{"formula": "amorphous InGaZnO4 with a low mass density of 4.75 g cm⁻³", "case": "O atom (bonded to 2 Ga and 2 Zn; to 2 Ga and 1 Zn without the defect; 2.53 Å from the defect) at interstitial H (charge -1; as H on metal; nearest metals Ga at 1.7 Å, In at 2.0 Å, In at 2.4 Å, In at 3.2 Å and Ga at 3.4 Å)", "xc": "LAK on r2SCAN geometries", "remark": "such values missed their lab check; a learned potential made the glass; usually not the lowest form at this charge", "¹⁷O quadrupolar coupling constant C_Q [MHz]": 3.21}